Simulation summary

Formula  Symmetry  Method  Result
AuPd$_{12}$Mg$_3$  P4/mmm  r²SCAN  absorptive part ε$_2$ of the interband dielectric function averaged from 800 to 2500 nm 42
La$_8$SiAs$_5$  I-4  r2SCAN+rVV10  free-carrier plasma frequency 2.16 eV; square root of the mean-square Fermi velocity 2.26 ×10⁵ m/s; ρ$_{0λ}$ product 25.0 ×10⁻¹⁶ Ω m²
BaNiCr2O8  R-3  r2SCAN+U shifted to the HSE06 gap  n$_o$(589 nm) 2.31; refractive index n$_c$ at 589 nm 2.22
V$_3$Se$_4$S$_2$  P-6m2  r2SCAN+rVV10  shortest V–S bond length 2.39 angstrom; shortest V–Se bond length 2.48 angstrom
PuAc$_3$Rb$_4$Te$_8$  R-3m  r2SCAN+rVV10  energy above the hull (EAH) 6 meV atom⁻¹; cohesion energy 4.09 eV per atom; density 5.67 g/cc; spin-orbit-corrected formation energy per atom -1.667 eV per atom
GaNi$_2$La$_2$  C2/c  r²SCAN  C$_{44}$ 27.8 GPa; C$_{55}$ 32.1 GPa; C$_{66}$ 29.3 GPa; C$_{15}$ -3.5 GPa; C$_{25}$ 7.5 GPa; C$_{35}$ -1.4 GPa
C$_{18}$H$_{11}$BrCl$_2$N$_2$O  P-1  r2SCAN+rVV10 shifted to the HSE06 gap  photon energy at which the direct absorption coefficient reaches 1 μm⁻¹ 3.37 eV; calculated excess of the optical onset over the energy gap 0.10 eV; photon energy at which the direct absorption coefficient reaches 10 μm⁻¹ 3.47 eV; absorption coefficient at 589 nm from direct transitions 0.00 per μm; ideal solar conversion efficiency of a 0.5 micron thick PV cell without phonon-assisted absorption 1.9 %
Hf$_6$SiBi$_2$  P-62m  r²SCAN  E$_f$ -0.41 eV per atom